Simulation summary

According to r2SCAN + T-matrix and Boltzmann transport, the point defect C_i in beta-Si3N4 (P6_3/m) (direction-averaged, q = -2, n_def = 1e20 cm⁻³, carrier-phonon scattering not included) (remark: this method missed its lab check on dopants that give free carriers; the defect's scattering is probably a little low; this method makes the pure crystal's conductivity far too high) has an added thermal resistivity at 300 K of 7.4 m K/kW.